First-principles data

NbRhSb [F-43m], (110) surface, 6.5 Å film by GGA-PBEsol => work function 4.44 eV